Compound & Space group & Case & Method & Remark & Result & observed \\
\hline
Sb2PAsS6 & Cm & - & PBE+D3(BJ) & - & directional harmonic mean hole mass ⟨1/m_h*⟩⁻¹ 0.757 m_0 & - \\
Cu2S & P43212 & +0.5% uniaxial strain along [110] & PET-OMat-S (machine-learned potential) & without LO-TO splitting & highest-frequency Γ mode without LO–TO splitting 310 1/cm & - \\
Ho2Ni2In & P4/mbm, no. 127 & - & GGA-PBE & 4f levels left out & theoretical k-mesh bandgap (can be wider than the actual bandgap, values under 0.1 eV given as 0) 0.00 eV & - \\
ScNbN2Br2 & P-6m2, no. 187 & - & rev-vdW-DF2 & - & volume per atom 18.2 Å³/atom & - \\
RbSrI3 & Pnma, no. 62 & - & PET-OMAD-S+D3(BJ) (machine-learned potential) & doubtful: it relaxed to a cell whose proportions differ from the given one's by over 8% & G_H 6.93 GPa; E_Hill 18.10 GPa; ν (Hill average) 0.306; longitudinal sound velocity v_l (polycrystalline) 2.295 km s⁻¹; shear sound speed (polycrystalline) 1.214 km s⁻¹; Debye characteristic temperature from elastic data 119.0 K & - \\
Ni4SiGe3 & Pm & +1% uniaxial strain along [001] & optB88-vdW & - & average DOS within approximately ±0.2 eV of the Fermi level 0.304 states/eV per atom & - \\
AuIn & Fm-3m, no. 225 & - & PET-OMat-S (machine-learned potential) & - & ΔE_f -0.19 eV/atom & AuIn (phase not stated): formation enthalpy -10.8 kcal/mol (298.15 K) \\
AsSbSTe2 & - & 2D slab, +1.6% biaxial strain in its plane & GGA-PBE & - & strain-induced change in total energy 3.851 meV per atom; average in-plane stress σ_2D (+ tensile, − compressive) 1.327 N/m & - \\